Computed values

With PBEsol, we obtain for wolframite-type TaScO₄ a volume of 11.5 Å³ per atom. With PBEsol, we obtain for K2TaNbO6 (Fm-3m) a calculated band gap of 1.84 eV. Measurements on KTa0.5Nb0.5O3 (alloy) find a band gap of 3.6 eV.